{"formula": "W(110) with a terrace Cl density of 3.5 per nm²", "case": "etch step *WCl3 + *Cl → WCl4(g) (the W is an adatom, and takes Cl from the terrace), 1.13 nm² cell", "xc": "rev-vdW-DF2//r²SCAN+rVV10", "remark": "not checked against measurements; a structure isn't fully relaxed", "reaction energy (to the adsorbed products, before desorption) [eV]": 0.44}
{"formula": "CH3CN* → CH2CN* + H* on Ni/Si-terminated NiSi(111)", "xc": "RPBE//rev-vdW-DF2", "remark": "not checked against measurements", "reaction energy (each species adsorbed separately) [eV]": -0.03}
{"formula": "the reaction CH2CHCHCH2* + O* → CH2CHCCH2* + OH* on Rh(211)", "xc": "r²SCAN+rVV10//rev-vdW-DF2", "remark": "not checked against measurements; the slab's lower magnetic state isn't used", "reaction energy (each species adsorbed separately) [eV]": 0.32}
{"formula": "Mo(110) with a terrace Cl density of 5.4 per nm²", "case": "etch step *MoCl2 + *Cl → MoCl3(g) (the Mo is an adatom, and takes Cl from the terrace), 1.12 nm² cell", "xc": "r²SCAN+rVV10", "remark": "not checked against measurements; a structure isn't fully relaxed", "reaction energy (to the adsorbed products, before desorption) [eV]": 0.77}
{"formula": "amorphous SiO2 with 4.1 OH/nm²", "case": "reaction O-H* + BuCCH → O-(BuCCH·H)* (BuCCH = 1-hexyne), 1.45 nm² cell", "xc": "optB88-vdW//r²SCAN+rVV10", "remark": "not checked against measurements; one patch of a glass that a learned potential made; the slab has a lower form", "reaction energy (from the separated reactants to the adsorbed products, with the surface annealed) [eV]": -1.79}
{"formula": "reaction Mo(N(CH3)2)2(NH2)* → Mo(N(CH3)2)2* + NH2* on Mo/N-terminated β-Mo2N(001)", "xc": "optB88-vdW//rev-vdW-DF2", "remark": "this method puts whole depositions too far uphill", "reaction energy (each species adsorbed separately) [eV]": -0.15}
{"formula": "amorphous HfO2 with 6.7 OH per nm²", "case": "reaction [C2H5O]* + Hf(OtBu)4 → OtBu* + [C2H5O]Hf(OtBu)3 (Hf(OtBu)4 = tetrakis(tert-butoxo)hafnium) at a full inhibitor layer of ethanol (bound by EtOH + OH* → C2H5O* + H2O; 5.9 per nm²), 1.19 nm² cell", "xc": "HSE06-D3(BJ)//r²SCAN+rVV10", "remark": "not checked against measurements; one patch of a glass that a learned potential made; the separated products may be too high", "reaction energy (from the separated reactants to the separated products) [eV]": 0.61}
{"formula": "SiF3N(CH3)2* → SiF2N(CH3)2* + F* step on the Si-terminated RhSi(011) slab (MnP prototype, axes b < a < c)", "xc": "r²SCAN+rVV10//rev-vdW-DF2", "remark": "not checked against measurements", "reaction energy (each species adsorbed separately) [eV]": -1.42}
{"formula": "the reaction dmap* + NH3* → Hdmap* + NH2* on Ni(111)", "case": "Hdmap: 1-dimethylamino-2-propanol, dmap: 1-dimethylamino-2-propoxide", "xc": "optB88-vdW//rev-vdW-DF2", "remark": "not checked against measurements", "reaction energy (each species adsorbed separately) [eV]": 0.88}
{"formula": "reaction CH3CH2CH2CH3* → CH3CH2CH2CH2* + H* on Si-terminated ZrSi2(021) (axes c < a < b)", "xc": "RPBE//rev-vdW-DF2", "remark": "not checked against measurements", "reaction energy (each species adsorbed separately) [eV]": -0.29}
{"formula": "reaction Ti(N(CH3)2)2(NH3)(Cp)* → Ti(N(CH3)2)2(NH2)(Cp)* + H* on N/Ti-terminated TiN(100)", "xc": "RPBE//rev-vdW-DF2", "remark": "this method puts whole depositions too far uphill", "reaction energy (each species adsorbed separately) [eV]": -0.12}
{"formula": "clean (0001) facet of Ru", "case": "reaction CF3C2H4SH → C3H4F3S* + H* (by S-H scission), 1.01 nm² cell", "xc": "optB88-vdW//r²SCAN+rVV10", "remark": "not checked against measurements", "reaction energy (from the separated reactants to the adsorbed products) [eV]": -2.82}
{"formula": "clean Si(001)-2×1, strained by −3.0% in its plane", "case": "reaction Ge2H6(g) → GeH3* + GeH3* (dissociative adsorption; the two halves go to facing atoms of two dimer rows) at whichever two nearby dimer atoms give the lowest path (bare Si and bare Si), 2.22 nm² cell", "xc": "rev-vdW-DF2//r²SCAN+rVV10", "remark": "not checked against measurements; a state with two lone dangling bonds may have a lower, spin-polarized form", "reaction energy (from the separated reactants to the product) [eV]": -1.61}
{"formula": "the reaction Co(Me-amd)* → Co(CH3NC(CH3)NCH2)* + H* on Co/Si-terminated CoSi(100)", "case": "Me-amd: N,N'-dimethylacetamidinate", "xc": "rev-vdW-DF2", "remark": "this method puts whole depositions too far uphill", "reaction energy (each species adsorbed separately) [eV]": 0.53}
{"formula": "the reaction CH3CH(CH3)NCHCHNC(CH2)CH3* → CH3CH(CH3)NCHCHNC(CH)CH3* + H* on Al/Ni-terminated NiAl(110)", "xc": "r²SCAN+rVV10//rev-vdW-DF2", "remark": "not checked against measurements", "reaction energy (each species adsorbed separately) [eV]": -0.04}
{"formula": "reaction Al(N(CH3)2)Cl* → AlCl* + N(CH3)2* on Al-terminated θ-CuAl2(001)", "xc": "r²SCAN+rVV10//rev-vdW-DF2", "remark": "this method puts whole depositions too far uphill", "reaction energy (each species adsorbed separately) [eV]": 0.71}